[HSE] quartz (SiO2) (P3221), (Cu_{i} + C_{Si}) complex, charge 0, spin 1/2, about C2 symmetry, nucleus: O with 2 Si at 1.61 Å, 3.14 Å from the atom with the most spin, mean of 2 alike: isotropic ¹⁷O hyperfine constant A_iso = -0.98 MHz, uniaxial hyperfine constant b of the oxygen-17 nucleus (A∥ = a + 2b) = -0.57 MHz, ¹⁷O quadrupolar coupling constant C_Q = -5.46 MHz, EFG asymmetry parameter η = 0.17, net unpaired spin inside the atomic Voronoi polyhedron = 0.003 electrons, p-orbital spin population in the atom's PAW sphere = 0.002 electrons
[rev-vdW-DF2] BOC(CF3)(CHC(CF3)(O)) adsorbed on the Rh (111) facet: longest C-F bond length in the adsorbate = 1.36 angstrom
[r2SCAN on r2SCAN+rVV10 geometries] bare Si(100) in the p(2×2) buckled-dimer reconstruction, surface Si atom (bonded to 4 Si, and to Ti of the adsorbate; 1.6 Å below the adsorbate-free surface's top heavy atom) beside reacted TiI4 (split into I3Ti (on Si) and I (on Si)), coverage 0.85 per nm² (remark: other products may be lower): Bader charge on Si in the ground state = -0.17 e, Bader charge of Si with the core hole (hole charge included) = -1.48 e
[ωB97M-V/C-PCM//B3LYP-D4] hydrolysis of the Si–O bond in Si(OH)3-OAl(OH)2(H2O) (aluminum silicate cluster model) by water in aqueous solution, 3 further explicit waters, in pure water, an alternative to the lowest path found, associative path (remark: this method missed its lab check; the metal has fewer neighbors than in many solids, so may react far more easily than its film; the metal may hold too few waters; forms with a further bridge, which can be much lower, were left out): Gibbs free energy of activation ΔG‡ at 25 °C for the greatest climb from the reactants or any previously reached minimum = 88.5 kJ/mol
[LAK on r2SCAN geometries] am-InGaZnO4, O atom (bonded to 2 In and 1 Ga; 2.62 Å from the defect) at an O vacancy holding one H (charge -1; as H on metal; the missing O was bonded to 1 In and 3 Ga; nearest metals Ga at 2.0 Å, Ga at 2.2 Å, Ga at 2.5 Å, In at 2.5 Å and In at 2.9 Å) (remark: such values missed their lab check; a learned potential made the glass; metals trap two of the electrons, and in HSE06 such forms are almost never as stable as charge +1): oxygen-17 quadrupolar coupling C_Q = 5.74 MHz
[r2SCAN+rVV10] chlorinated (-111) surface of monoclinic HfO2, with 2.3 terminal and 6.9 bridging Cl per nm², etch step *HfCl3 + HF(g) → *HfCl3-F + H (on 1 O) (HF splitting its H-F bond), 1.31 nm² cell (remark: not checked against measurements; includes the strain of a crowded layer): initial-state adsorption energy E_ads (negative values indicate binding) = -0.38 eV, product energy with respect to the separated reactants = 0.29 eV, net energy change ΔE from infinitely separated reactants to the lowest-energy product structure found for the same dissociation (whether or not bonded as in the equation) = -0.54 eV
[rev-vdW-DF2//r2SCAN+rVV10] hydroxylated ZrO2 (monoclinic) (001), 7.5 bridging OH/nm^2, reaction O-H* + SiMe3(NMe2) → O-SiMe3* + HNMe2 (first ligand exchange), 1.07 nm² cell (remark: r2SCAN+rVV10 missed its lab check on barriers): forward reaction barrier from the adsorbed state = 0.72 eV, E_TS relative to separated reactants = -0.13 eV, backward barrier from the adsorbed products = 1.18 eV, overall kinetic barrier for reaction and desorption (largest cumulative climb between any state and a later one) = 0.72 eV
[r2SCAN+rVV10] Ru(0001) (clean surface), reaction Ru(cymene)(chd) → C16H21Ru* + H* (by C-H scission; Ru(cymene)(chd) = (1,3-cyclohexadiene)(p-cymene)ruthenium) at a full inhibitor layer of bis(dimethylamino)dimethylsilane (bound by SiMe2(NMe2)2 → SiC6H17N2* + ½ H2; 1.9 per nm²), less one molecule per cell,, 1.57 nm² cell: transition-state Bader charge of the reacting Ru atom = 0.10 e, transition-state Bader charge of the reacting C atom = -0.27 e, transition-state Bader charge of the reacting H atom = -0.06 e
[optB88-vdW//rev-vdW-DF2] reaction MoOCl3(g) + NH3(g) → Mo(s) + 1/2 N2(g) + 1/2 O2(g) + 3 HCl(g) (remark: this method missed its lab check, putting depositions too far uphill): electronic reaction energy ΔE_r = 3.91 eV, reaction Gibbs energy at 200 °C with all gaseous species at partial pressures of 1 bar = 2.56 eV, reaction Gibbs energy at 300 °C with all gaseous species at partial pressures of 1 bar = 2.33 eV, reaction Gibbs energy at 400 °C with all gaseous species at partial pressures of 1 bar = 2.11 eV
[RPBE//rev-vdW-DF2] C2H2* → CHC* + H* on Ir(111): E_a from the adsorbed reactant = 1.41 eV, transition-state energy referenced to the vapor-phase reactant = -0.90 eV
[HISS] regular Si-Si bond with added NH near the interface of nitrided SiO2 on Si(001), 1.2 Å into the Si from interface 1 (remark: one site in one model; a lower structure may be missing; not checked against measurements): free-radical NH binding energy (positive for binding), total charge 0 unchanged = 5.06 eV, binding energy (positive if bound) relative to a free NH radical (Fermi level at the VBM of Si) = 5.06 eV, binding energy (positive if bound) relative to a free NH radical (Fermi level at mid-gap of Si) = 5.06 eV, binding energy (positive if bound) relative to a free NH radical (Fermi level at the CBM of Si) = 5.06 eV
[optB88-vdW//r2SCAN+rVV10] W(110) (clean surface), reaction Mo(NtBu)2(NMe2)2 → Mo(NtBu)2(NMe2)* + NMe2* (Mo(NtBu)2(NMe2)2 = bis(tert-butylimido)bis(dimethylamido)molybdenum) at a full inhibitor layer of butanethiol (bound by BuSH → C4H9* + S* + ½ H2; 2.7 per nm²), 1.48 nm² cell (remark: not checked against measurements; the inhibitors move aside, over an unknown barrier): ΔE_rxn (separated reactants → adsorbed products) = -0.33 eV
[HSE06 ΔSCF on r2SCAN geometries] In-Ga-Zn oxide (amorphous, 4:2:3 metal atomic ratio), hydroxyl's O at an O vacancy holding two H (charge +2) (remark: a learned potential made the glass; without the cell's charged background, about 0.2 eV higher per unit of positive charge): average O 1s binding energy shift of 6 sites with respect to the O average in the defect-free film = 1.67 eV, ΔBE(O 1s) relative to the O mean in the defect-free film (min of 6 sites) = 1.22 eV, O 1s binding energy minus its mean over O atoms in the defect-free film, highest of 6 sites = 2.14 eV
[RPBE//rev-vdW-DF2] loss of one H atom from adsorbed CH3CH(CH3)NCH2 to the surface, forming CH3CH(CH3)NCH* and H*, on Si-terminated CoSi2(111): E_a from the adsorbed reactant = 0.53 eV, transition-state energy referenced to the vapor-phase reactant = 0.25 eV
[r2SCAN+rVV10] bare Co(0001), inhibitor layer of butylphosphonic acid (bound by BuPO3H2 → PC4H10O3* + ½ H2), 1.47 nm² cell, 0.7 molecules per nm²: mean interatomic distance of the P-Co bonds to the surface = 2.69 angstrom, mean interatomic distance of the O-Co bonds to the surface = 2.15 angstrom, average total Bader charge of the largest chemisorbed fragment of a molecule = -0.69 e, change in cell dipole moment relative to the uninhibited surface, positive with the positive end outward = 0.69 e Å
[r2SCAN-D4//ωB97X-D3(BJ)] Cl⁺ fragment ion production via e⁻ + SiHF2Cl → SiHF2 + Cl⁺ + 2e⁻ in the gas phase (remark: not checked against measurements): thermodynamic threshold (T = 0 K) = 17.94 eV
[rev-vdW-DF2//PBE0-D3(BJ)] gas-phase reaction CHICO → CHCO + I: reaction enthalpy Δ_rH at T = 298 K = 226.9 kJ/mol
[HSE] Si2N2O (Cmc21), vacancy of N next to a vacancy of Si, in its lowest form at each charge (remark: the supercell may bias an open shell's anisotropy; not checked against measurements): min eig(P_ij), elastic dipole tensor, q = +1, E_F − E_VBM = 0 (positive for expansion) = -43.1 eV, median eigenvalue of P_ij for q = +1 and E_F = E_v (positive = lattice expansion) = -6.0 eV, largest principal value of the elastic dipole tensor in charge state +1 with the Fermi level at the VBM (positive for lattice expansion) = 3.9 eV
[r2SCAN-D4//ωB97X-D3(BJ)] gas-phase dissociative ionization e⁻ + Al(CH2SiMe3)Cl2 → AlCl2 + CH2SiMe3⁺ (rearranged) + 2 e⁻ (remark: not checked against measurements): thermodynamic threshold (T = 0 K) = 9.95 eV
[HSE] rutile TiO2, point defect Cu_{Ti}, charge -2, spin 1/2, about C2h symmetry, nucleus: Cu with 6 O at 1.97 to 2.10 Å, part of the defect and with the most spin (remark: transition-metal guests' couplings missed their lab check; much of the isotropic part may be the PAW potential's error; the orbital term is left out, and may be large): copper-63 hyperfine interaction along the principal axis of weakest coupling = -374 MHz, middle-magnitude principal ⁶³Cu HFCC = 377 MHz, largest-magnitude principal ⁶³Cu HFCC = -626 MHz, A_iso^core(⁶³Cu) = -241 MHz
[r2SCAN+rVV10] (110)-oriented germanium in which every top surface atom carries one H atom, etch step (*Ge)(*GeH)2GeH + H2O(g) + H2O(g) → (*Ge)(*GeH)2Ge(OH) + H2(g) + H2O(g) (H2O replacing H, with a second H2O as the proton's relay), 1.36 nm² cell (remark: its k-points omit Γ, so the gap may be too wide): lowest unoccupied energy level of the slab relative to vacuum after the reaction step and removal of any gaseous product = -3.00 eV
[ωB97M-V//PBE0-D3(BJ)] gas-phase reaction SiBr3CH3 → SiBr2CH2 + HBr (remark: this method missed its lab check on main-group barriers): activation enthalpy at 298 K (one step) = 333.1 kJ/mol
[r²SCAN] In-Ga-Zn oxide (amorphous, 3:1:1 metal atomic ratio), O atom (bonded to 2 In and 1 Zn at 1.90 to 2.15 Å), defect-free, quenched sample 4 (remark: such values missed their lab check; a learned potential made the glass): oxygen-17 quadrupolar coupling C_Q = 4.79 MHz, EFG asymmetry parameter η = 0.63
[ωB97M-V//ωB97X-D3(BJ)] gas-phase dissociative electron attachment e⁻ + hmds → (CH3)2SiNSi(CH3)3⁻ + CH3, parent molecule: bis(trimethylsilyl)aminyl radical (remark: not checked against measurements): thermodynamic threshold (T = 0 K) = 1.19 eV
[LAK + Boltzmann transport with a constant mean free path] Ti2Be17 (R-3m), r2SCAN structure (remark: the same calculation in r2SCAN missed its lab check): 1/(e·abs(mean R_H)) at 295 K = 1.98 ×10²² cm⁻³, Hall mobility at 295 K divided by the mean free path in nm = 1.79 cm²/(V s)
[GGA-PBEsol] Cu (Fm-3m), exchange of a solute Nb atom with a neighboring Cu vacancy, 2.53 Å jump with fractional vector 0, 0.5, 0.5 (remark: not checked against measurements; may depend on the cell's size): saddle-point energy relative to the initial state = 0.39 eV
[r²SCAN] In-Ga-Zn oxide (amorphous, 1:3:2 metal atomic ratio), O atom (bonded to 2 Ga and 1 Zn; 2.89 Å from the defect) at an O vacancy holding one H (charge +1; as H on metal; the missing O was bonded to 1 In, 1 Ga and 2 Zn; nearest metals Ga at 1.8 Å, Zn at 1.9 Å, In at 2.4 Å, Zn at 2.6 Å and Ga at 3.6 Å) (remark: such values missed their lab check; a learned potential made the glass): oxygen-17 quadrupolar coupling C_Q = 5.29 MHz, EFG asymmetry parameter η = 0.38